When CoAl2 (space group P4/mmm) is calculated with TM, the DOS near E_F (about ±0.4 eV) is 0.446 states/eV per atom.

Measurements on undoped CdSe (hexagonal, P63mc) find a band gap of 1.74 eV. When a Si substitutional on Se in cadmoselite (CdSe) (1 in every 18 substituted) is calculated with r²SCAN+D3(BJ), the calculated largest energy gap near the Fermi level is 0.390 eV and the calculated HOMO-LUMO gap is 0.000 eV.

When a P substitutional on Se in a sheet of ordered MoSSe0.5Te0.5 (1 in every 6 substituted) is calculated with r²SCAN+rVV10 (remark: doubtful), the IP is 5.23 eV.

We ran DFT-LDA on a neutral He interstitial in CdAl2Te4 (space group P-42m) (28-atom cell, from the pure elements) (remark: doubtful: it includes the strain energy of another functional's geometry) and found that its E_f is 0.30 eV.

We ran DFT-LDA on BaZnGa(010) (space group Pnma) (slab thickness = 9.7 Å) and found that its DOS near E_F (about ±0.2 eV) is 0.619 states/eV per atom.

We ran DFT (PBEsol) on Co3PdNi2 (space group P4/mmm) and found that its DOS near E_F (about ±0.2 eV) is 1.226 states/eV per atom, its spin polarization ratio near the Fermi energy is -75.10 %, its G_Hill is 109.7 GPa, its Hill-averaged Young's modulus is 283.5 GPa, its elastic stiffness constant C11 is 417.9 GPa and its elastic stiffness constant C12 is 99.59 GPa.

We ran r²SCAN+D4 on an As substitutional on S in ordered CuBS0.5Se1.5 (space group C2) (1 in every 4 substituted) and found that its substitution energy E_sub is 1.57 eV.

When a Ni substitutional on Co in Sr2CoTeO6 (space group P2_1/c) (1 in every 4 substituted) is calculated with DFT (r2SCAN), the net spin magnetisation per cell is 11 μB and the maximum local spin moment is 2.637 μB.

We ran r²SCAN+rVV10 on a Cd substitutional on Al in Al2MnWO8 (space group Cmmm) (1 in every 4 substituted) and found that its net spin magnetisation per cell is 5 μB and its maximum local spin moment is 2.564 μB.

When V4CuAgGa2 (space group Pm) is calculated with DFT (PBEsol), the formation enthalpy is -0.07 eV/atom.

When Hf8NbC6 (space group C2/m) is calculated with DFT (PBEsol), the DOS near E_F (about ±0.4 eV) is 0.482 states/eV per atom and the energy relative to the composition-weighted average of Hf3C2 and Nb3C2 in their R-3m forms is 2.835 meV per atom.

When Sr3EuMg4Bi8 (space group Amm2) is calculated with DFT (r2SCAN), the magnetic moment is 0.43 μ_B/atom.

We ran DFT (PBEsol) on a neutral Hf vacancy (next to 1 Cu and 7 Zn) in Hf6CuZn5 (space group C2/m) (24-atom cell) and found that its DOS near E_F (about ±0.4 eV) is 0.849 states/eV per atom.

We ran PET-OMat-S (machine-learned potential) on Mn2Fe2PdPt5Ni6 (space group Fmm2) and found that its formation enthalpy is -0.22 eV/atom.

When a neutral Te vacancy (site 3 of 5) in CdHg5STe5 (space group Cm) (36-atom supercell, elemental reference states) is calculated with DFT-LDA (remark: doubtful: it includes the strain energy of another functional's geometry), the E_f is 2.06 eV.

When PbFCl-type BaHCl is calculated with DFT (PBEsol), the elastic stiffness constant C33 is 47.13 GPa, the elastic stiffness constant C44 is 19.38 GPa, the Voigt-Reuss-Hill Poisson ratio ν_VRH is 0.283, the polycrystalline longitudinal sound velocity is 3.807 km/s, the speed of sound (shear waves, polycrystal) is 2.094 km/s and the Debye temperature Θ_D from the average sound velocity is 247.3 K.

We ran DFT (PBEsol) on a Rb substitutional on Ba in BaAuGe (space group P6_3/mmc) (with 5.56% rubidium) and found that its DOS near E_F (about ±0.4 eV) is 0.721 states/eV per atom.

We ran r²SCAN+rVV10 on ZrTi3Ni4In2Sb2 (space group C2) and found that its hole conductivity effective mass (directional harmonic mean) is 0.849 m_0.

When Sb substituting for Cu in PtCu3 (space group Pm-3m) (1 in 24) is calculated with DFT (r2SCAN), the DOS near E_F (about ±0.4 eV) is 0.303 states/eV per atom.

We ran BLYP on an Al substitutional on Si (next to 4 Si) in GeSi2 (space group Pmna) (1 in every 16 substituted) (remark: doubtful: it includes the strain energy of another functional's geometry) and found that its substitution energy E_sub is 0.16 eV.

We ran r²SCAN+rVV10 on ScPtNiSn(110) (space group F-43m) (slab thickness = 4.5 Å) and found that its surface energy γ is 1.39 J/m2.

When a Pd substitutional on Rh (site 1 of 2) in RhAl2 (space group P-62m) (with 11.1% palladium) is calculated with DFT (r2SCAN), the unit-cell parameter a is 7.116 Å, the c lattice constant is 2.939 Å, the average distance from the dopant site to its 11 nearest neighbors is 2.651 Å and the ΔV_atom/V_atom is 0.477 %.

When ScIrCoSn(110) (space group F-43m) (slab thickness = 8.9 Å) is calculated with hybrid DFT (HSE06) (remark: doubtful: it includes the strain energy of another functional's geometry), the surface energy γ is 1.59 J/m2.

When a neutral Pt vacancy (site 3 of 3) in La2Pt4ZnGa3 (space group P-4m2) (30-atom cell) is calculated with WC, the DOS near E_F (about ±0.4 eV) is 0.647 states/eV per atom.

When Zr4GaCo (space group I422) is calculated with DFT (r2SCAN), the compression modulus is 119 GPa.

We ran r²SCAN+D3(BJ)+SOC on a free-standing 2D crystal of HgTeCl (space group P-1) (2-layer slab) and found that its electron effective mass m* is 0.28 m_0.

When LaScNi2Ga2 (space group P-3m1) is calculated with HSE12s, the calculated band gap is 0.00 eV.

We ran r²SCAN+D3(BJ)-ATM on Zr6MoRh(100) (space group I4/mmm) (slab thickness = 9.3 Å) and found that its workfunction is 3.96 eV.

When RbLiZnO2(100) (space group I-4m2) (slab thickness = 7.0 Å) is calculated with hybrid DFT (HSE06), the conduction band minimum below the vacuum level is 2.02 eV.

When Ca3CuN2O(110) (space group P4/mmm) (slab thickness = 9.8 Å) is calculated with r²SCAN+rVV10, the surface energy γ is 0.88 J/m2.

When a neutral Zn-on-Ni antisite in NiZnGa (space group P42/mmc) (24-atom cell) is calculated with DFT (r2SCAN), the mean radial shift ⟨Δr⟩ of the defect's first neighbours (negative if inward) is 0.040 Å and the maximum host-atom displacement is 0.085 Å.

We ran HISS on a neutral Mo vacancy (site 2 of 3) in Zr2TiMo3N6 (space group P312) (36-site supercell) and found that its DOS near E_F (about ±0.4 eV) is 0.252 states/eV per atom.